DFT results

With r2SCAN+rVV10, we obtain for CuAsSe in Pbcn an enthalpy of formation of -0.16 eV/atom.